Simulation summary

With BEEF-vdW, we obtain for Zr₂Si₃C₅ (I4̄m2) an enthalpy of formation of -0.1 eV atom⁻¹.